## rhombohedral CdCN2 (01-12)/NaCl-type TbN (100)
r2SCAN+rVV10 with HSE06 band edges results
remark: 4f levels left out
valence offset (film less substrate): -1.44 eV
conduction offset (film less substrate): 1.43 eV

## yellow TlI (001)/orthorhombic P (010)
r2SCAN+rVV10 with HSE06 band edges results
valence offset (film less substrate): -0.95 eV

## tetragonal ZnSnP2 (110)/tetragonal CuAlSe2 (110)
HSE06 hybrid DFT results
remark: not checked against measurements
valence offset (film less substrate): 0.27 eV
conduction offset (film less substrate): -0.32 eV

## tetragonal CdAs2 (110)/tetragonal CuBSe2 (110)
r2SCAN+rVV10 with HSE06 band edges results
valence offset (film less substrate): 0.40 eV
conduction offset (film less substrate): -1.03 eV

## tetragonal CaMoO4 (001)/monoclinic HfZrO4 (001) [ferroelectric hafnia (100)]
r2SCAN+rVV10 with HSE06 band edges results
valence offset (film less substrate): -0.62 eV
conduction offset (film less substrate): -1.52 eV

## cubic CdTe (110)/monoclinic Cu2GeS3 (010)
r2SCAN+rVV10 with HSE06 band edges results
valence offset (film less substrate): 0.00 eV
conduction offset (film less substrate): 0.06 eV

## tetragonal ZnF2 (101)/hexagonal WS2 (0001)
r2SCAN+rVV10 with HSE06 band edges results
valence offset (film less substrate): -3.93 eV
conduction offset (film less substrate): 0.72 eV

## cubic GaN (110)/cubic PbS (100)
r2SCAN+rVV10 with HSE06 band edges results
valence offset (film less substrate): -1.42 eV

## cubic Ge (110)/tetragonal CuInSe2 (110)
HSE06 hybrid DFT results
valence offset (film less substrate): 0.72 eV
lab value: the interface of Ge with CuInSe2: valence band offset = 0.48 eV (in size, amorphous Ge on fractured CuInSe2, staggered gaps, photoemission)

## layered perovskite Ca3Ti2O7 (100)/chalcopyrite CaGeN2 (001)
r2SCAN+rVV10 with HSE06 band edges results
valence offset (film less substrate): -1.65 eV
conduction offset (film less substrate): -1.63 eV

## F-43m BeTe(110) on I-42d CuInSe2(110)
r2SCAN+rVV10 with HSE06 band edges results
valence offset (film less substrate): 0.00 eV

## orthorhombic CaTiO3 (100)/cubic CdSe (110)
r2SCAN+rVV10 with HSE06 band edges results
valence offset (film less substrate): -2.15 eV
conduction offset (film less substrate): 0.38 eV